First-principles data

According to r²SCAN+rVV10, Fm-3m Al(100) on P6_3mc GaN(10-10) (remark: this method failed a lab check: work of separation) has a work of separation of 2.08 J/m².
At the r²SCAN+rVV10 level, P4/mmm BaNb7O9(001) on Fm-3m SrS(100) (remark: this method failed a lab check: work of separation) shows a work of separation of 1.85 J/m².